the isolated neutral Ag–Ba diatomic system (for the lowest state found, signed by the polarity of the barium end) was studied in scalar-relativistic r²SCAN, where its dipole moment at a separation of 0.8 Å equals -1.78 D, its dipole moment at a separation of 0.9 Å equals 2.35 D, its dipole moment at a separation of 1 Å equals 2.73 D, its dipole moment at a separation of 1.1 Å equals 4.66 D, its dipole moment at a separation of 1.2 Å equals 5.87 D and its dipole moment at a separation of 1.3 Å equals 6.64 D. A Zn atom (neighbours O at 1.92, 1.98 and 2.00 Å; H at 1.70 Å; nearest metal Zn at 2.82 Å; 1.7 Å from the defect) at interstitial H (charge -1; as H on metal; nearest metals Zn at 1.7 Å, In at 1.8 Å, Ga at 2.5 Å, Zn at 3.3 Å and Zn at 3.3 Å) in amorphous InGaZnO4 (cooled at 270 K/ps) was studied in HSE06 on r²SCAN geometries (remark: such values missed their lab check; a learned potential made the glass; usually not the lowest form at this charge), where its ⁶⁷Zn quadrupole coupling constant (C_Q) equals 23.5 MHz and its quadrupolar asymmetry equals 0.73. Within optB88-vdW//rev-vdW-DF2, CH$_{2}$C(C)CH* on Si-terminated t-MoSi$_{2}$(112) (remark: the same calculation in rev-vdW-DF2 missed its lab check; the surface itself rearranges) is found to have a formation energy ΔE$_{f}$ with respect to gaseous CH$_{4}$ and H$_{2}$ of 4.13 eV. Within transition-state theory on PBEsol with r²SCAN+rVV10's prefactor, Mo/Mo(110), single adatom at a close-packed step with alternating Mo and W edge atoms (remark: the same calculation in r2SCAN+rVV10 missed its lab check on barriers; the added element's arrangement is assumed) is found to have a k$_{hop}$,down per path (T = 25 °C) of 4.5e-17 s⁻¹, a k$_{hop}$,down per path (T = 100 °C) of 2.6e-11 s⁻¹, a k$_{hop}$,down per path (T = 250 °C) of 9.9e-05 s⁻¹ and a k$_{hop}$,down per path (T = 400 °C) of 0.43 s⁻¹. The band of the Si-O stretch of OH bonded to Si (mixed with the motion of the slab's own bonds; one mode per cell) at the reacting site after the step O-Hf(C5H5)(NMe2)2* → O-HfH(C5H5)(NMe2)* + MeN=CH2 (earlier: HfCp(NMe2)3 binds at O-H and loses NMe2 as HNMe2) on α-cristobalite SiO$_{2}$(101) slab bearing 4.9 single silanols (≡Si-OH) per square nanometer of surface (1.6 nm² surface cell) was studied in rev-vdW-DF2 (remark: such values missed their lab check in r2SCAN+rVV10; the product may have lower forms), where its vibrational frequency in the harmonic approximation equals 882 cm-1. Within r²SCAN+rVV10, the reaction [C5H7O2]* + Ru(tmm)(CO)3 → [C5H7O2]Ru(tmm)(CO)2* + CO (Ru(tmm)(CO)3 = tricarbonyl(trimethylenemethane)ruthenium) at a full inhibitor layer of acetylacetone (enol) (bound by Hacac + OH* → C5H7O2* + H2O; 2.8 per nm²), less one molecule per cell, on wurtzite CoO(0001) with 5.7 bridging OH per nm² (a model of cobalt's native oxide) (1.40 nm² cell) (remark: not checked against measurements; a higher saddle may lie on the way) is found to have a transition-state energy referenced to the reactants at infinite separation of 2.10 eV and an activation barrier relative to the adsorbed state of 2.80 eV. Within RPBE on rescaled rev-vdW-DF2 geometries, O out-diffusion at the Co/Si-terminated CoSi(100) surface (1.3 oxygen atoms per square nanometer, reaching the best surface site from the best buried site no deeper than 2.15 Å) (remark: not checked against measurements) is found to have an overall activation barrier E$_{a}$ (not ZPE-corrected) of 0.27 eV. Within ωB97M-V/C-PCM//B3LYP-D4, the aqueous cleavage of the Si-O bond of SiH2(SiH3)-OH (a cluster model of silicon) by HF with H3O⁺ (direct mechanism without adduct formation, not the lowest-energy route found, 3 extra explicit waters, 1 mol L⁻¹ pre-associated etchant) (remark: this method missed its lab check) is found to have an overall free-energy barrier ΔG‡ (25 °C, largest climb from the reactants or any earlier minimum) of 53.0 kJ mol⁻¹. Within ωB97M(2)//PBE0-D3(BJ), the gas-phase reaction Rh(EtCp)(cod) + NH3 → Rh(NH2)(cod) + EtCpH (cod: 1,5-cyclooctadiene) (remark: not checked against measurements) is found to have a reaction enthalpy at 298 K of 242.0 kJ mol⁻¹. Within rev-vdW-DF2, pentascandium octachloride (Sc$_{5}$Cl$_{8}$) (C2/m) (remark: has imaginary modes; open d shells are described poorly without a U; only collinear orders in a small cell were searched) is found to have a net magnetisation per formula unit of 0.37 μB and a maximum on-site magnetic moment of 0.26 μB. Within rev-vdW-DF2, Sn in place of one Pd atom in the top plane of the Pd(100) surface (remark: this method missed its lab check on pure metals) is found to have a substitutional energy of Sn at the Pd site (reference states: crystalline α-Sn and Pd) of -2.60 eV and an E$_{seg}$ (vs. equivalent site 3.9 Å deep, negative when this site is preferred) of -0.36 eV. Within r²SCAN ΔSCF, a carbon–nitrogen defect pair (C$_{O}$–N$_{O}$) in HZO (HfZrO$_{4}$) (Pc) (polar orthorhombic phase, Hf and Zr in alternate (001) planes, charge +1, on the O site with 2 Hf at 2.12 to 2.24 Å and 2 Zr at 2.15 to 2.26 Å and the O site with 2 Hf at 2.13 to 2.25 Å and 2 Zr at 2.13 to 2.26 Å, atom: C with 1 N at 1.32 Å, 2 Zr at 2.20 to 2.23 Å and 2 Hf at 2.52 to 2.88 Å, part of the defect) (remark: such values missed their lab check) is found to have a C 1s XPS chemical shift vs. C on the O site (q = -2) of 4.72 eV, a C 1s initial-state CLS vs. C_O (q = -2) of 4.33 eV and a final-state contribution to the C 1s core-level shift relative to C on the O site in charge state -2 of 0.39 eV. Interstitial chromium (Cr$_{i}$) in silicon (Si) (total magnetic moment 5 μB for q = +1 and 4 μB for q = 0) was studied in r²SCAN (remark: such values missed their lab check), where its ΔE$_{rel}$ at q = +1, initial geometry q = 0 equals 0.03 eV, its S$_{HR}$ in charge state +1, from the geometry of charge state 0 equals 1.2, its effective vibrational energy ħΩ of the charge +1 state along the +1/0 configuration coordinate equals 28 meV, its ΔE$_{rel}$ at q = 0, initial geometry q = +1 equals 0.03 eV, its S$_{HR}$ in charge state 0, from the geometry of charge state +1 equals 1.0 and its effective vibrational energy ħΩ of the charge 0 state along the +1/0 configuration coordinate equals 25 meV. Within LAK on r²SCAN geometries, an O atom (bonded to 4 In; 2.91 Å from the defect) at an O vacancy holding one H (charge -1; as H on metal; the missing O was bonded to 3 In; nearest metals In at 1.9 Å, In at 2.0 Å, In at 2.4 Å, In at 2.7 Å and Zn at 4.0 Å) in amorphous In-Zn-O with In:Zn = 5:1 (remark: such values missed their lab check; a learned potential made the glass; the structure isn't a minimum in HSE06; it may ionize in a larger cell; metals trap two of the electrons, and in HSE06 such forms are almost never as stable as charge +1; the sign means little, as η is near 1) is found to have a ¹⁷O C_Q of 1.13 MHz. The jump of one solute Co atom into a neighboring W vacancy in W (Im-3m) (2.74 Å jump with fractional vector 0.5, 0.5, 0.5) was studied in RPBE (remark: not checked against measurements), where its saddle-point energy relative to the initial state equals 0.76 eV. CoCp2 adsorbed on Ru(0001), with a full layer of H in fcc hollows (associative (non-dissociative) adsorption at 0.99 nm⁻²) was studied in r²SCAN+rVV10, where its shortest non-bonded adsorbate H to surface Ru distance equals 2.99 angstrom, its maximum adsorption-induced Co–C bond length change equals -0.076 angstrom and its largest-magnitude change in C-C bond length on adsorption (signed) equals 0.024 angstrom. Within LDA, ZrO$_{2}$ + 6.25 at.% Ge (cation basis), orthorhombic Pbca, antipolar (in-plane cell vectors of the polar phase's (111) plane scaled by +1% biaxial strain, own orientation of lowest energy, one special quasi-random Zr$_{30}$Ge$_{2}$O$_{64}$ cell) (remark: not checked against measurements) is found to have a min(a$_{pc}$, b$_{pc}$, c$_{pc}$) of 5.006 angstrom, an intermediate pseudocubic lattice constant of 5.049 angstrom and a pseudocubic long-axis length of 5.213 angstrom. Within LAK on r²SCAN geometries, an O atom (bonded to 2 In and 1 Zn; 3.02 Å from the defect) at an O vacancy holding two H (charge 0; as two H on metals; the missing O was bonded to 3 In and 1 Zn; nearest metals In at 1.9 Å, In at 2.5 Å, In at 2.5 Å, Zn at 2.6 Å and In at 3.6 Å) in amorphous multicomponent oxide with In, Ga and Zn cations in a mole ratio of 5:1:3 (remark: such values missed their lab check; a learned potential made the glass) is found to have a ¹⁷O C_Q of 4.29 MHz. Ta(NH$_{2}$)F$_{2}$(a) + H(a) → Ta(NH$_{2}$)F(a) + HF(a) on an ε-TaN(10$\bar{1}$1) slab terminated by N atoms was studied in rev-vdW-DF2 (remark: this method missed its lab check; freeing the products takes more than this barrier; a reactant or product has no intact minimum), where its barrier height from the separately adsorbed reactants equals 2.70 eV. the reaction SiH2I2* → SiH2I* + I* on Si-terminated PtSi(011) (axes b < a < c) precovered with 6.3 Cl per nm² (supercell area of 1.58 nm²) was studied in rev-vdW-DF2 (remark: the barrier may be too high, as the path starts above the reactants' lowest state; the layer rearranges into a higher form than its reference, and a lower one may exist), where its d$_{TS}$(I-Si), breaking bond equals 2.64 angstrom, its modulus of the imaginary harmonic frequency of the transition structure on a rigid slab equals 32 cm-1, its q$_{Bader}$(ads) at the TS equals 0.35 e and its zero-point vibrational energy correction to the forward reaction barrier equals -0.03 eV. 2H-MoSe$_{2}$ (P63/mmc) doped on the Mo site to Nb/(Nb + Mo) = 12.5% (2.0×10²¹ cm⁻³) (ordered uncharged dopants in a bulk layered crystal, r2SCAN+rVV10-optimized lattice of the undoped material, spin-orbit effects ignored) was studied in r²SCAN on r²SCAN+rVV10 geometries (remark: not checked against measurements), where its number of mobile holes per impurity atom equals 1. Within transition-state theory on rev-vdW-DF2//r²SCAN+rVV10, the reaction [C5H7O2]* + AlMe2(OiPr) → Me* + [C5H7O2]AlMe(OiPr)* (AlMe2(OiPr) = isopropoxodimethylaluminium) at a full inhibitor layer of acetylacetone (enol) (bound by Hacac + OH* → C5H7O2* + H2O; 3.6 per nm²) on amorphous Al$_{2}$O$_{3}$ surface with an OH density of 7.2 nm⁻² (in-plane cell area 1.11 nm², pressure of the gas 10 Pa) (remark: not checked against measurements; a higher saddle may lie on the way; an unconfirmed saddle; one patch of a glass that a learned potential made; the slab has a lower form; with estimated vibrations) is found to have a log10 of the first-order rate constant for reaction of the adsorbed species, in s⁻¹, at 250 °C of -9.3. Si on Hf's site in monoclinic HfO2 (P21/c) (charge -1, spin 1/2, about C1 symmetry, nucleus: O with 3 Hf at 2.07 to 2.15 Å, 2.66 Å from the atom with the most spin) was studied in PBEsol on HSE06 geometries, where its isotropic hyperfine parameter a for ¹⁷O equals -24.0 MHz, its ¹⁷O dipolar hyperfine coupling T (A∥ = a$_{iso}$ + 2T) equals -3.54 MHz, its ¹⁷O quadrupole coupling constant equals 0.79 MHz and its Voronoi atomic spin population ρ equals 0.040 electrons. Cl on C's site in C (Fd-3m) (charge 0, spin 3/2, about C2v symmetry, nucleus: C with 4 C at 1.52 to 1.55 Å, 4.58 Å from the atom with the most spin, mean of 2 alike) was studied in DD-PBE0 on HSE06 geometries (remark: the ground state is unsure), where its isotropic ¹³C hyperfine coupling constant equals 10.7 MHz, its dipolar part of the ¹³C hyperfine interaction, (A∥ − A$_{iso}$)/2 equals 0.90 MHz and its Voronoi atomic spin population ρ equals 0.025 electrons. a free-standing (01-11) film of 2 cation layers cut from hexagonal (P-3m1) La2O3 (indexed with a = 3.9 Å, b = 3.9 Å, c = 6.1 Å, no adsorbates) was studied in r²SCAN+rVV10 (remark: not checked against measurements; the k-mesh can miss a band edge), where its E$_{vac}$ − E$_{VBM}$ averaged over both surfaces equals 4.99 eV, its χ (mean of both faces) equals 1.35 eV and its calculated E$_{g}$ (counting any surface states) equals 3.64 eV. Within transition-state theory on optB88-vdW//r²SCAN+rVV10, the reaction [C2H5O]* + Hf(NMe2)4 → NMe2* + [C2H5O]Hf(NMe2)3 (Hf(NMe2)4 = tetrakis(dimethylamido)hafnium) at a full inhibitor layer of ethanol (bound by EtOH + OH* → C2H5O* + H2O; 4.5 per nm²), less one molecule per cell, on hydroxylated monoclinic ZrO$_{2}$($\bar{1}$11) with 4.5 bridging OH nm⁻² (in-plane cell area 1.33 nm², pressure of the gas 10 Pa) (remark: not checked against measurements; a higher saddle may lie on the way; no saddle was found; the products lie above the transition state; with estimated vibrations) is found to have a log₁₀ of the net reaction rate per surface site (s⁻¹) at 150 °C, side reactions ignored of -19.2, a log₁₀ of the net reaction rate per surface site (s⁻¹) at 250 °C, side reactions ignored of -15.0 and a log₁₀ of the net reaction rate per surface site (s⁻¹) at 350 °C, side reactions ignored of -12.1. Within rev-vdW-DF2//r²SCAN+rVV10, the reaction Zr(NH3)* + NH3(g) → Zr(NH3)2* at a top Zr atom (originally bonded to 6 F) on beta-ZrF$_{4}$ (100) (1.54 nm² supercell) (remark: not checked against measurements) is found to have a reaction energy for uptake of the ligand of -1.01 eV. Within DD-PBE0 on HSE06 geometries, a vacancy–oxygen defect pair (V$_{Ge}$–O$_{i}$) in germanium (Ge) (at the measured lattice, charge -1, spin 1/2, about Cs symmetry, nucleus: Ge with 4 Ge at 2.47 to 2.55 Å, 2.55 Å from the atom with the most spin) (remark: probably depends on the cell's size; sensitive to the k-mesh) is found to have a Voronoi atomic spin population ρ of 0.043 electrons. Within PBE0-D3(BJ)/SMD//B3LYP-D4, the breaking of the Ga-O bond in a cluster model of Ga$_{2}$O$_{3}$, Ga(OH)$_{2}$(H$_{2}$O)-OGa(OH)$_{2}$(H$_{2}$O), on reaction with HF in the aqueous phase (3 added explicit waters, c(etchant) = 1 mol/L, via initial addition of the new group to the metal) (remark: this method missed its lab check; the change with temperature is unreliable; the metal has fewer neighbors than in many solids, so may react far more easily than its film; the metal may hold too few waters; ωB97M-V's barriers on metals are below measured ones; forms with a further bridge, which can be much lower, were left out) is found to have a common logarithm of the transition-state theory (TST) rate per bond per second in 1 molar etchant at 80 °C of 7.5. Within transition-state theory on r²SCAN+rVV10, the reaction MoCl5 → MoCl4* + Cl* on clean copper (111) surface (in-plane cell area 0.88 nm², pressure of the gas 10 Pa) (remark: this method missed its lab check on sticking probabilities) is found to have an Arrhenius activation energy of the surface reaction starting from the adsorbed state at 250 °C of 0.26 eV, a log₁₀ of the Arrhenius prefactor for the surface reaction starting from the adsorbed state, in s⁻¹, at 250 °C of 12.7, a log10 of the first-order rate constant for reaction of the adsorbed species, in s⁻¹, at 250 °C of 10.1, a log10 of the backward rate constant (s⁻¹) at 250 °C of 7.1 and a log10(forward TOF / s⁻¹) at 250 °C, without the back reaction of 4.1. Within a collision-limit estimate on r²SCAN-D4//PBE0-D3(BJ), the gas-phase reaction Ge(CH2Ph)Cl3 → GeCl3 + CH2Ph (remark: not checked against measurements) is found to have a common logarithm of an upper bound on the high-pressure-limit rate constant in s⁻¹ at 200 °C of -7.3, a common logarithm of an upper bound on the high-pressure-limit rate constant in s⁻¹ at 300 °C of -2.5 and a common logarithm of an upper bound on the high-pressure-limit rate constant in s⁻¹ at 400 °C of 0.9. a-HfO$_{2}$/a-Al$_{2}$O$_{3}$ interface with a nearby oxygen vacancy (layer: amorphous HfO$_{2}$, distance from interface 2: 4.1 Å, bonded atoms: 3 Hf) was studied in HISS (remark: one site in one model; the glass itself may hold the carrier; the same calculation in HSE06 missed its lab check), where its (+1/0) charge transition level above the a-HfO$_{2}$ VBM equals 5.51 eV.